formula, space group, system, theory, result
InScNP, P3m1, -, GW (G0W0@LDA), calculated energy gap 1.8 eV
InGaSSe, -, "nanosheet, under an in-plane biaxial strain of -1.5%", DFT-PBEsol, ΔE vs. the undeformed cell 4.138 meV/atom; mean in-plane 2D stress (positive = tensile) -1.378 N/m